Calculated properties

SiH3(NMe2) adsorbed on fluorinated bixbyite In2O3(111), with 3.4 bridging F per nm², coverage 0.56 per nm², reacted: split into SiC2H8N (on In and O) and H (on O), 1 Si-H bond opened by rev-vdW-DF2//r²SCAN+rVV10 (remark: not checked against measurements; electrons probably enter the slab's conduction band, so it's sensitive to the cell and method; other products may be lower) → adsorption energy with surface reaction, referenced to the gas-phase molecule (exothermic negative) -2.01 eV
V2N (P-31m), Cu dissolved, chemical potentials bounded by the elemental phases or spontaneous vacancy formation, competing compounds not considered by r²SCAN (remark: not checked against measurements) → equilibrium interstitial diffusion activation energy Q in the V-rich limit, measured from its lowest-energy site 3.31 eV, equilibrium interstitial diffusion activation energy Q in the N-rich limit, measured from its lowest-energy site 4.96 eV
reaction Al(CH3CH(CH2)CH3)(Cp)* → Al(Cp)* + CH3CH(CH2)CH3* on Al-terminated RuAl(100) by harmonic transition-state theory on RPBE//rev-vdW-DF2 (remark: the saddle has no imaginary mode on a rigid slab) → log10 k_fwd (s⁻¹) at 200 °C 8.0, log10 k_fwd (s⁻¹) at 300 °C 9.0, log10 k_fwd (s⁻¹) at 400 °C 9.7, lg(k_rev/s⁻¹) at 300 °C, site-normalised, unit coverages 5.4
GaAs (F-43m), Mg substituting for Ga at the As core of a 90° Shockley partial, Burgers vector 1/6⟨112⟩, line along ⟨110⟩, glide plane (111), core structure: glide set, with the double-period reconstruction, one defect per 16.0 Å of line by r²SCAN → d_min(Mg–X) in bulk, X = any neighboring atom, charge state -1 2.54 Å, net charge on the magnesium atom from Löwdin population analysis, for the bulk defect with total charge -1 1.43 e